Calculated properties

1. Cr monomer at an A step (square microfacet) on Ru(0001): r2SCAN+rVV10 (remark: this method missed its lab check on barriers; the program warned about an electronic state; functionals disagree on its spin; the slab's magnetism may be an artefact) step-edge crossing barrier for a downward hop, referenced to the adatom at the upper edge 0.459 eV, Ehrlich-Schwoebel (ES) barrier, hopping mechanism, as descent saddle minus terrace saddle 0.473 eV